{"formula": "hydroxyl-terminated α-Al₂O₃(0001) at a bridging OH coverage of 15.3 nm⁻²", "case": "Co atom (in C5H5Co; bonded to 5 C, and to 3 O of the surface) of the adsorbed product of the step O-H* + CoCp2 → O-Co(C5H5)* + CpH, adsorption density 0.73 nm⁻²", "xc": "PBEsol ΔSCF on r2SCAN+rVV10 geometries", "remark": "not checked against measurements; the program warned about the relaxation's electronic state; the product may have lower forms; less sure, as electrons probably drifted into a level that the hole pulls down; about the mean of a spin-split line; functionals disagree widely; less sure for a transition metal in a compound", "Co 2p3/2 core-level shift relative to Co bonded to 7 C in gas-phase CpCo(CO)2 [eV]": -2.87}
{"formula": "W(NtBu)2(NMe2)2 adsorbed on bare Ta(110)", "case": "coverage 0.81 per nm², reacted: split into WC10H24N3 (on Ta), C2H4N (on Ta) and 2 × H (on Ta), 1 W-N and 2 C-H bonds opened", "xc": "rev-vdW-DF2", "remark": "the same calculation in r2SCAN+rVV10 missed its lab check; other products may be lower", "ΔE_ads, reactive, from the gas phase (exothermic < 0) [eV]": -6.46}
{"formula": "Ta₃N₅ with an amorphous structure", "case": "reaction Ta-N + CH3OH → Ta-OCH3 + H-N of one molecule with one Ta-N bond, at one 2.11 Å bond picked for a low transition state, with the attacked Ta bonded to 6 N, and the leaving N to 4 Ta at angles of 95°, 119° and 148° to the bond, in the product", "xc": "r2SCAN+rVV10", "remark": "a learned potential made the glass; other bonds change too; the attacked bond doesn't fully break", "Ta–N distance (attacked atom to leaving atom) [Å]": 2.17, "distance between the attacked Ta and the O of the molecule [Å]": 2.17, "distance d(O–H) between the molecule's O and the H being transferred [Å]": 2.26, "distance between the leaving-group nitrogen and the transferring hydrogen [Å]": 1.03}
{"formula": "Ga on Al's site near the interface of amorphous Al2O3 on amorphous InGaZn4O7", "case": "0.0 Å into the amorphous InGaZn4O7 from interface 2, at a site bonded to 4 O, Fermi level at the VBM of amorphous InGaZn4O7, against α-Ga and fcc Al", "xc": "HISS", "remark": "one site in one model; a hybrid's energy for a metal is a doubtful reference; not checked against measurements", "E_form(q = 0) [eV]": 3.15}
{"formula": "low-cristobalite SiO₂(101) carrying 4.9 single silanol (≡Si–OH) sites per nm²", "case": "etch step (*O)SiCl3 + HF(g) → *OH + SiCl3F(g) (HF breaking the last Si-O back bond; once the site has reacted with 2 HCl), in-plane cell area of 1.63 nm²", "xc": "HSE06-D3(BJ)//r2SCAN+rVV10 with a CCSD(T) cluster correction", "remark": "not checked against measurements", "reactant adsorption energy (negative if bound) [eV]": -0.58, "E_rxn (non-interacting products minus non-interacting reactants) [eV]": 0.11, "energy change on forming the adsorbed products from the separated reactants [eV]": -0.21, "E_des of the gaseous product [eV]": 0.32}
{"formula": "diffusion of the interstitial B along the (112)[1-10] symmetric tilt grain boundary in θ-CuAl2", "xc": "DFT (PBEsol)", "remark": "not checked against measurements", "point-defect segregation energy from bulk CuAl₂ (negative if exothermic) [eV]": -0.06}
{"formula": "CH₂CO on the (100) surface of rhodium", "xc": "detailed balance with unit sticking on optB88-vdW//rev-vdW-DF2", "remark": "the same calculation in rev-vdW-DF2 missed its lab check on binding energies", "common logarithm of the desorption rate coefficient k_des in s⁻¹ at 200 °C": -4.6, "common logarithm of the desorption rate coefficient k_des in s⁻¹ at 300 °C": -0.6, "common logarithm of the desorption rate coefficient k_des in s⁻¹ at 400 °C": 2.1}
{"formula": "diffusion of subsurface N toward the Ni/Si-terminated NiSi(010) surface", "case": "b < a < c setting, least strongly bound N of an adlayer of 10.4 nm⁻² (6/cell), others kept on the surface, most stable subsurface site (≤ 2.15 Å deep) → most stable surface site", "xc": "rev-vdW-DF2", "remark": "not checked against measurements; a host atom moved far off its site; metastable, as a structure with a displaced host atom lies lower; a lower route may have been missed; a lower minimum on the inner side makes the barrier from there higher; the saddle leads to a state with a displaced host atom", "overall barrier height excluding zero-point energy [eV]": 0.82, "ZPE correction to Ea [eV]": -0.01, "rate prefactor ν at 300 °C [s⁻¹]": 6.8e+12}
{"formula": "c-In₂O₃", "case": "Mo_In, charge +2, spin 1/2, on the In site with 6 O at a mean 2.19 Å, about C2 symmetry, nucleus: In with 6 O at 2.10 to 2.44 Å, 3.44 Å from the atom with the most spin, mean of 2 alike", "xc": "DD-PBE0 on HSE06 geometries", "remark": "the isotropic part lacks core polarization", "isotropic hyperfine coupling constant a_iso for ¹¹⁵In [MHz]": 33.3, "¹¹⁵In dipolar hyperfine coupling T (A∥ = A_iso + 2T) [MHz]": 0.58}
{"formula": "baddeleyite-type HfO₂", "case": "La_Hf–Zr_Hf complex, charge 0, spin 1/2, about C1 symmetry, nucleus: O with 2 Hf at 2.04 to 2.10 Å, 1 O at 2.09 Å and 1 La at 2.36 Å, with the most spin", "xc": "HSE06 hybrid DFT", "p-orbital spin population in the atom's PAW sphere [electrons]": 0.427}
{"formula": "palladium silicide Pd₂Si", "sg": "P-62m", "case": "Fe₂P-type crystal, [10-10] tensile test, cell otherwise free to relax", "xc": "r2SCAN meta-GGA", "remark": "past the first instability in r2SCAN", "transverse strain ε⊥ orthogonal to [-12-10] and the load under an applied tensile strain of 20% [%]": -15.1, "transverse strain ε⊥ orthogonal to [-12-10] and the load under an applied tensile strain of 22.5% [%]": -15.9, "transverse strain ε⊥ orthogonal to [-12-10] and the load under an applied tensile strain of 25% [%]": -16.5, "transverse strain ε⊥ orthogonal to [-12-10] and the load under an applied tensile strain of 27.5% [%]": -17.0, "transverse strain ε⊥ orthogonal to [-12-10] and the load under an applied tensile strain of 30% [%]": -17.4, "transverse strain ε⊥ orthogonal to [-12-10] and the load under an applied tensile strain of 32.5% [%]": -17.7}
{"formula": "non-crystalline In–Ga–Zn oxide with [In]:[Ga]:[Zn] = 1:4:1", "case": "O atom (bonded to 1 In and 2 Ga; 2.96 Å from the defect) at an O vacancy holding two H (charge +2; as one H on metal and a hydroxyl; the missing O was bonded to 3 Ga; nearest metals Ga at 1.5 Å, Zn at 2.9 Å, Ga at 3.0 Å, Ga at 3.0 Å and Ga at 3.0 Å)", "xc": "r2SCAN meta-GGA", "remark": "not checked against measurements; a learned potential made the glass; includes a lasting rearrangement of the glass; without the cell's charged background, about 0.2 eV higher per unit of positive charge; with the core hole its sign may differ", "O 1s BE shift (initial state only) vs. mean O BE of the defect-free film [eV]": 0.19, "initial-state contribution to the O 1s binding energy shift, referenced to the same atom with no defect present [eV]": 0.25}
{"formula": "amorphous indium zinc oxide with an atomic In:Zn ratio of 5:1", "case": "O atom (bonded to 1 In and 3 Zn; 2.89 Å from the defect) at an O vacancy holding two H (charge +2; as one H on metal and a hydroxyl; the missing O was bonded to 2 In and 1 Zn; nearest metals Zn at 1.8 Å, In at 2.2 Å, In at 2.5 Å, In at 3.4 Å and In at 3.4 Å)", "xc": "r2SCAN meta-GGA", "remark": "not checked against measurements; a learned potential made the glass; without the cell's charged background, about 0.2 eV higher per unit of positive charge; with the core hole its sign may differ", "O 1s BE shift (initial state only) vs. mean O BE of the defect-free film [eV]": 0.45, "initial-state contribution to the O 1s binding energy shift, referenced to the same atom with no defect present [eV]": 0.17}
{"formula": "β-Ga₂O₃", "case": "Be_Ga–S_O complex, energetically preferred configuration in each charge state", "xc": "HSE06 hybrid DFT", "remark": "not checked against measurements", "(+1/−1) charge transition level above the VBM [eV]": 2.09, "pressure coefficient of ε(+1/-1) − EV [meV/GPa]": 4, "pressure coefficient of EC − ε(+1/-1) [meV/GPa]": 43}
{"formula": "non-crystalline In–Ga–Zn oxide with [In]:[Ga]:[Zn] = 4:1:1", "case": "Ga atom (bonded to 4 O; 3.43 Å from the defect) at interstitial H (charge -1; as a hydroxyl; nearest metals Zn at 2.4 Å, In at 2.5 Å, Zn at 2.7 Å, In at 2.8 Å and In at 3.0 Å)", "xc": "HSE06 on r2SCAN geometries", "remark": "such values missed their lab check; a learned potential made the glass; it may ionize in a larger cell; metals trap two of the electrons, and in HSE06 such forms are almost never as stable as charge +1", "C_Q (e²qQ/h) of ⁷¹Ga [MHz]": 11.4}
{"formula": "4H-SiC", "case": "substitutional Ge on the Si site adjacent to substitutional vanadium on the Si site, 4H polytype, charge 0, spin 1/2, on the hexagonal site of Si and the quasi-cubic site of Si, about Cs symmetry, nucleus: Si with 4 C at 1.86 to 1.90 Å, 3.15 Å from the atom with the most spin, mean of 2 alike", "xc": "r2SCAN on HSE06 geometries", "net spin within the atom's Voronoi cell [electrons]": 0.009}
{"formula": "amorphous gallium zinc oxide with an atomic Ga:Zn ratio of 1:1", "case": "O atom (bonded to 1 Ga and 2 Zn; 2.37 Å from the defect) at an O vacancy (charge +2; the missing O was bonded to 2 Ga and 2 Zn; nearest metals Ga at 1.8 Å, Ga at 2.0 Å, Zn at 2.1 Å, Zn at 2.6 Å and Zn at 3.4 Å)", "xc": "r2SCAN meta-GGA", "remark": "such values missed their lab check; a learned potential made the glass", "oxygen-17 quadrupolar coupling C_Q [MHz]": 5.04, "EFG asymmetry parameter η": 0.20}
{"formula": "an As vacancy near the interface of HfO2 on Ga-terminated GaAs(001)", "case": "7.6 Å into the GaAs from interface 1, the upper cation-terminated (001) face of GaAs against HfO2, at a site bonded to 4 Ga", "xc": "HISS", "remark": "one site in one model; the defect moves or rebonds away from this site; includes a wider rearrangement of the stack; the same calculation in HSE06 missed its lab check", "U_eff = E(q+1) + E(q−1) − 2E(q) at q = -2 [eV]": -0.74}
{"formula": "Cl_ad on free-standing ML BiOCl", "xc": "rev-vdW-DF2", "remark": "not checked against measurements", "binding energy of the free neutral atom to the sheet (positive if bound) [eV]": 0.58}
{"formula": "Ag6 cluster adsorbed on clean InP(110)", "case": "most stable configuration found, no reaction with the surface", "xc": "r2SCAN+rVV10", "remark": "this method missed its lab check; includes a change of depth between the clusters; a larger cell may hold a lower, longer shape", "E_frag (4 + 2 atoms, fragments adsorbed) [eV]": -0.20}
{"formula": "elementary step AlH(CH₃)₂* → AlH(CH₃)* + CH₃* over the Al termination of Al₃Ta(110) in the presence of preadsorbed bromine (7.2 atoms/nm²)", "case": "A = 1.4 nm²", "xc": "optB88-vdW//rev-vdW-DF2", "remark": "the same calculation in rev-vdW-DF2 missed its lab check on clean surfaces' barriers; the surface itself rearranges; the layer rearranges into a lower form than its reference; the layer has a lower arrangement that the search missed; counts from the reactant's rearranged layer; the top may be too high, as its layer is in a higher form than the reactant's; may include a further rebuilding of the surface", "forward activation barrier from the adsorbed reactant [eV]": 0.76}
{"formula": "amorphous indium zinc oxide with an atomic In:Zn ratio of 2:1", "case": "O atom (bonded to 3 In and 1 Zn; 2.88 Å from the defect) at an O vacancy holding one H (charge +1; as H on metal; the missing O was bonded to 2 In and 2 Zn; nearest metals Zn at 2.2 Å, Zn at 2.3 Å, In at 2.3 Å, In at 2.6 Å and In at 3.0 Å)", "xc": "r2SCAN meta-GGA", "remark": "not checked against measurements; a learned potential made the glass; without the cell's charged background, about 0.2 eV higher per unit of positive charge; with the core hole its sign may differ", "O 1s BE shift (initial state only) vs. mean O BE of the defect-free film [eV]": 0.26, "initial-state contribution to the O 1s binding energy shift, referenced to the same atom with no defect present [eV]": 0.20}
{"formula": "Si", "case": "Zn_Si–Coᵢ complex, charge -1, spin 1, about C3v symmetry, nucleus: Zn with 4 Si at 2.30 to 2.43 Å and 1 Co at 2.40 Å, part of the defect, 2.4 Å from the atom with the most spin", "xc": "PBEsol on HSE06 geometries", "⁶⁷Zn electric quadrupole coupling e²qQ/h [MHz]": -29.3, "net spin within the atom's Voronoi cell [electrons]": 0.115}
{"formula": "magnesium oxide MgO", "case": "Mn_Mg, charge +1, spin 2, about D4h symmetry, nucleus: O with 5 Mg at 2.08 to 2.10 Å and 1 Mn at 2.16 Å, 2.16 Å from the atom with the most spin, mean of 2 alike", "xc": "DD-PBE0 on HSE06 geometries", "isotropic hyperfine parameter a for ¹⁷O [MHz]": -13.3, "¹⁷O anisotropic hfi parameter (A∥ − a)/2 [MHz]": -2.52, "CQ(¹⁷O) [MHz]": -0.57, "net spin within the atom's Voronoi cell [electrons]": 0.077}
{"formula": "intermetallic RuTi", "sg": "Pm-3m", "case": "vacancy-assisted Mg migration, substituting for Ru, as a complex with a vacant Ru site", "xc": "optB86b-vdW on r2SCAN geometries", "remark": "the same calculation in r2SCAN missed its lab check; an upper bound", "Q at fixed vacancy concentration [eV]": 3.99}
{"formula": "hydroxylated (001) surface of anatase TiO₂ with 4.7 terminal OH groups per nm²", "case": "C atom (in C8H19O3Ti; bonded to O and 3 C; one of 2 alike) of the adsorbed product of the step O-Ti(OtBu)3* + H2O → O-Ti(OH)(OtBu)2* + tBuOH (earlier: Ti(OtBu)4 binds at O-H and loses OtBu as tBuOH), adsorption density 0.78 nm⁻²", "xc": "r2SCAN ΔSCF on r2SCAN+rVV10 geometries", "remark": "not checked against measurements; the real surface's full reconstruction is left out; the product may have lower forms", "core-level C 1s binding-energy shift (relative to C bonded to O and 3 C in gaseous Ti(OtBu)4) [eV]": 0.18, "initial-state part of the C 1s shift (relative to C bonded to O and 3 C in gaseous Ti(OtBu)4) [eV]": 1.02, "final-state (screening) part of the C 1s shift (relative to C bonded to O and 3 C in gaseous Ti(OtBu)4) [eV]": -0.84}
{"formula": "cubic SrTiO₃ (Pm-3m) doped with Cl on 4.17% of the O sites (2.1×10²¹ cm⁻³)", "case": "periodically repeated neutral dopants, lattice constants fixed at the undoped r2SCAN values, no SOC", "xc": "TASK on r2SCAN geometries", "remark": "not checked against measurements; forms that distort the whole host were lower", "rigid-band EF − E_CBM of the pure host at equal electron concentration [eV]": 0.203, "Fermi-level density of states N(EF) for the same number of electrons in rigid host bands [per eV per cm³]": 1.7e+22}
{"formula": "thermal ALD of Al3Sc on Al/Sc-terminated Al3Sc(111) from Sc(N(CH3)2)3, then AlH3(N(CH3)3)", "case": "doses: 10 Pa for 2 s then 100 Pa for 10 s, with 5 s purges", "xc": "a mean-field microkinetic model on r2SCAN+rVV10//rev-vdW-DF2 (worse than guessing on published processes)", "remark": "this model missed its lab check; growth from the precursor alone may be false; the model has no sink for the precursor's carbon, so any that stays limits growth; saturation is unsure, as dense layers rebuild the surface; the cycles deposit an excess of the co-reactant's metal, with solid AlN favoured; the co-reactant alone keeps depositing its own metal", "net GPC (Sc, 100 °C) [atoms/nm²]": 0.0097}
{"formula": "reaction Ir(EtCp)(cod)* → Ir(cyclo[C(CHCH3)CHCHCHCH])(cod)* + H* on Ir(211) precovered with 7.7 NH per nm²", "case": "1.82 nm² cell, cod: 1,5-cyclooctadiene", "xc": "harmonic transition-state theory on RPBE//rev-vdW-DF2", "remark": "may be too fast, as any rise to the separated fragments isn't counted", "common logarithm of the reaction probability per surface collision from the gas phase at 300 °C, layer blocking not included": -23.2}
{"formula": "amorphous In-Ga-Zn oxide (In:Ga:Zn = 2:1:2)", "case": "O atom (neighbours Zn at 2.04 Å (which has 5 O), Zn at 2.04 Å (5 O), In at 2.11 Å (5 O), In at 2.13 Å (6 O)), defect-free, quenched sample 5", "xc": "r2SCAN ΔSCF", "remark": "not checked against measurements; a learned potential made the glass", "O 1s core-level shift (CLS) from the mean O binding energy in the pristine film [eV]": -0.10}
{"formula": "BAs", "sg": "F-43m", "case": "Ge_As at the B core of the 90° Shockley partial dislocation, Burgers vector 1/6⟨112⟩, line along ⟨110⟩, glide plane (111), core structure: glide set, with the double-period reconstruction, one defect per 13.5 Å of line", "xc": "dielectric-dependent r2SCAN hybrid on r2SCAN geometries", "remark": "the same calculation in r2SCAN missed its lab check in Si; only the best place tried, as it's hardly bound or is repelled; includes the potential of a charged line, which depends on the cell", "segregation energy to the dislocation for charge state -1, sign chosen so that positive means attraction [eV]": -0.11}
{"formula": "V on W's site in amorphous W50Si20N30", "case": "mean over sites", "xc": "RPBE on r2SCAN geometries", "remark": "not checked against measurements; a learned potential made the glass; other atoms move most in some hops; sites were chosen for an easy hop of the host's atom", "activation barrier for a jump into an adjacent vacant W site [eV]": 1.13}